With r²SCAN+rVV10, we obtain for Co4Mn3Fe (Im-3m) an atomic volume of 11 A^3/atom. With LDA, we obtain for La2NiSb (Amm2) an atomic volume of 26 A^3/atom. Calculations on AlNbO4 (F-43m) (at 8 GPa) with LDA yield an atomic volume of 22 A^3/atom. Calculations on MgSc2Hf (P4/mmm) with PBEsol yield an atomic volume of 23 A^3/atom.